Within r2SCAN+rVV10, H6N4O4Pd [P-1, #2] is found to have a Pd 4d orbital occupancy per atom of 8.7, a VBM-referenced center of mass of the occupied Pd 4d partial DOS of -1.67 eV, an O 2p orbital occupancy per atom of 4.4, a VBM-referenced center of mass of the occupied O 2p partial DOS of -3.87 eV, a N 2p orbital occupancy per atom of 3.4 and a VBM-referenced center of mass of the occupied N 2p partial DOS of -6.37 eV.
AsSe2Zr2 [R-3m, #166] was studied in r2SCAN+rVV10, where its Zr 4d orbital occupancy per atom equals 2.9, its As 4s orbital occupancy per atom equals 1.5, its EF-referenced center of mass of the occupied As 4s partial DOS equals -11.99 eV, its As 4p orbital occupancy per atom equals 3.8, its EF-referenced center of mass of the occupied As 4p partial DOS equals -4.06 eV and its Se 4p orbital occupancy per atom equals 4.5.